Crystal & Case & Functional & Remark & NQCC C_Q for ¹⁷O [MHz] \\
\hline
a-InGaZnO$_{4}$ & O atom (bonded to 2 Ga and 1 Zn; 2.83 Å from the defect) at an O vacancy holding two H (charge +2; as one H on metal and a hydroxyl; the missing O was bonded to 1 In, 1 Ga and 1 Zn; nearest metals Ga at 1.8 Å, In at 2.4 Å, Zn at 2.5 Å, Zn at 3.0 Å and Ga at 3.6 Å) & LAK on r2SCAN geometries & such values missed their lab check; a learned potential made the glass & 4.49 \\